Simulation summary

At the r2SCAN shifted to the HSE06 gap level, tetragonal NaAg4F5 (#87) shows a refractive index at long wavelengths of 1.94, an electronic permittivity of 3.76, a refractive index at 589 nm of 2.11, a birefringence at long wavelengths of 0.031, a birefringence at 589 nm of 0.041 and an onset of direct absorption at 1 per μm of 1.96 eV.
According to r2SCAN+rVV10 shifted to the HSE06 gap, Cs5HBr4 (I4/mmm) has a refractive index at long wavelengths of 1.63, an electronic permittivity of 2.64, a refractive index at 589 nm of 1.66, a birefringence at long wavelengths of 0.003, a birefringence at 589 nm of 0.006 and a Abbe number of 28.
According to r2SCAN shifted to the HSE06 gap, triclinic RhP3O9 (#2) has a refractive index at long wavelengths of 1.66, an electronic permittivity of 2.76, a refractive index at 589 nm of 1.68, a birefringence at long wavelengths of 0.077, a birefringence at 589 nm of 0.088 and a Abbe number of 39.
At the r2SCAN+rVV10 shifted to the HSE06 gap level, monoclinic C6H8O4Zn (#13) shows a refractive index at long wavelengths of 1.60, an electronic permittivity of 2.55, a refractive index at 589 nm of 1.61, a birefringence at long wavelengths of 0.081, a birefringence at 589 nm of 0.085 and a Abbe number of 64.
At the r2SCAN shifted to the HSE06 gap level, Rb4GeO4 (P21/c) shows a refractive index at long wavelengths of 1.65, an electronic permittivity of 2.74, a refractive index at 589 nm of 1.68, a birefringence at long wavelengths of 0.008, a birefringence at 589 nm of 0.009 and a Abbe number of 40.
At the r2SCAN+U shifted to the HSE06 gap level, rhombohedral CrRuF6 (#148) shows a refractive index at long wavelengths of 1.79, an electronic permittivity of 3.19, a refractive index at 589 nm of 1.85, a birefringence at long wavelengths of 0.033, a birefringence at 589 nm of 0.042 and a Abbe number of 11.
According to r2SCAN+U shifted to the HSE06 gap, MnSb2O6 (P-31m) has a refractive index at long wavelengths of 1.92, an electronic permittivity of 3.68, a refractive index at 589 nm of 1.96, a birefringence at long wavelengths of 0.072, a birefringence at 589 nm of 0.073 and a Abbe number of 32.
At the r2SCAN+rVV10 shifted to the HSE06 gap level, rhombohedral SnS2 (#166) shows a refractive index at long wavelengths of 2.64, an electronic permittivity of 6.97, a refractive index at 589 nm of 2.84, a birefringence at long wavelengths of 0.120, a birefringence at 589 nm of 0.099 and an onset of direct absorption at 1 per μm of 2.71 eV. Experiment gives SnS2 (CdI2 type, P-3m1) a size of the birefringence of 0.69 (single crystal, at 690 nm). Experiment gives SnS2 (P-3m1) a refractive index of 2.16 (at 589 nm, least principal value) and an electronic permittivity of 5.7 (along c, infrared reflectivity).